1. clean (10-10) surface of GaN, surface N atom (bonded to H and 3 Ga; level with the adsorbate-free surface's top heavy atom) beside reacted HBr (split into Br (on Ga) and H (on N)), adsorbed at a surface density of 1.01 × 10¹⁴ per cm²: r²SCAN on r²SCAN+rVV10 geometries (remark: other products may be lower) Bader charge of N (ground state) -1.50 e, Bader charge of N (with the core hole, counting its charge) -1.33 e
2. surface-hydroxylated m-HfO2(-111) (2.3 OH_t and 2.3 OH_br per nm²), N atom (in C6H15HfN2; bonded to 2 C and Hf, and to Hf of the surface; N-C 1.47 to 1.49 Å, N-Hf 2.16 Å, N-surface Hf 2.49 Å) of the adsorbed product of the step O-Hf(NEtMe)3* → O-Hf(NEtMe)(NMeCHMe)* + HNEtMe (earlier: Hf(NEtMe)4 binds at O-H and loses NEtMe as HNEtMe), adsorbed at a surface density of 0.76 × 10¹⁴ per cm²: r²SCAN on r²SCAN+rVV10 geometries (remark: the product may have lower forms) Bader charge of N (ground state) -1.32 e, Bader charge of N (with the core hole, counting its charge) -1.22 e, adsorbate's gain of Bader electrons with the core hole (which overstates the charge transfer) 0.23